Calculations on Sr2Au3In4Ga (P-4m2) with r2SCAN yield a reflectance (450 nm) of 48 %, a reflectance (550 nm) of 66 %, a reflectance (633 nm) of 70 % and a reflectance (650 nm) of 70 %.
With r2SCAN+U, we obtain for K2CaNiF6 (Fm-3m) a distance to the next valence band of its spin of 0.00 eV.
Calculations on TaNi15Zn4 (P4/mmm) with r2SCAN yield a site moments (Ta) of -0.05 μB.
With r2SCAN, we obtain for Cs3Rb4AgF8 (C2/m) an electrons per atom (filled shells, Cs 5p) of 5.9, a band centre from the valence band top (filled shells, Cs 5p) of -6.63 eV, an electrons per atom (filled shells, Rb 4p) of 6.0, a band centre from the valence band top (filled shells, Rb 4p) of -9.03 eV, an electrons per atom (filled shells, Ag 4d) of 10 and a band centre from the valence band top (filled shells, Ag 4d) of -1.15 eV.
Calculations on LiGaUCl6 (P-31c) with r2SCAN+U yield a sizes of spin moments (with spin-orbit coupling, U) of 1.77 μB and a net spin moment (with spin-orbit coupling) of 1.90 μB per formula unit.
Calculations on CsHg5Cl11 (C2/m) with r2SCAN+rVV10 yield a hole density of states mass of 6.4 m_e, an effective density of valence states at 300 K of 4e+20 per cm³ and a distance to the next valence band of 0.01 eV.
Calculations on Mg2Pd3P (R-3m) with r2SCAN yield a colour CIELAB (L*) of 80, a colour CIELAB (a*) of 1, a colour CIELAB (b*) of 6 and a colour CIELAB (C*) of 7.
Calculations on KCaPS4 (P21/m) with r2SCAN+rVV10 yield a volume of 24.3 Å³ per atom.